Computed values

Calculations on an unsupported nanowire of diameter 0.59 nm with its axis along [100], made of Ni (space group Fm3̄m) (9 atoms per unit cell) with PBEsol yield a N_broken/N_bulk for bonds no longer than 2.94 Å in the ideal cut of 41 % and a share of atoms with fewer nearest neighbours than in the bulk (ideal cut) of 89 %.

Calculations on an unsupported nanowire of diameter 0.45 nm with its axis along [100], made of tantalum silicide (Ta₂Si) (space group I4/mcm) (modeled as a periodic Ta₄Si₂ cell of 6 atoms) with r2SCAN yield a N_broken/N_bulk for bonds no longer than 3.16 Å in the ideal cut of 58 % and a share of atoms with fewer nearest neighbours than in the bulk (ideal cut) of 100 %.

With r2SCAN, we obtain for an unsupported nanowire of diameter 0.73 nm with its axis along [100], made of palladium silicide (PdSi) (space group Pnma) (modeled as a periodic Pd₈Si₈ cell of 16 atoms) a N_broken/N_bulk for bonds no longer than 2.93 Å in the ideal cut of 31 % and a share of atoms with fewer nearest neighbours than in the bulk (ideal cut) of 88 %.

Calculations on an unsupported nanowire of diameter 0.61 nm with its axis along [010], made of ruthenium silicide (Ru₂Si) (space group Pnma) (modeled as a periodic Ru₆Si₃ cell of 9 atoms) with r2SCAN yield a N_broken/N_bulk for bonds no longer than 2.94 Å in the ideal cut of 41 % and a share of atoms with fewer nearest neighbours than in the bulk (ideal cut) of 100 %.

With r2SCAN, we obtain for an unsupported nanowire of diameter 1.62 nm with its axis along [110], made of tantalum arsenide (TaAs) (space group I4₁md) (modeled as a periodic Ta₂₉As₂₉ cell of 58 atoms) a N_broken/N_bulk for bonds no longer than 3.13 Å in the ideal cut of 14 % and a share of atoms with fewer nearest neighbours than in the bulk (ideal cut) of 45 %.

Calculations on an unsupported nanowire of diameter 2.03 nm with its axis along [100], made of titanium silicide (TiSi₂) (space group Fddd) (a shortest and c longest, Ti₃₇Si₇₄ per period, 111 atoms in total) with r2SCAN yield a N_broken/N_bulk for bonds no longer than 3.06 Å in the ideal cut of 12 % and a share of atoms with fewer nearest neighbours than in the bulk (ideal cut) of 41 %.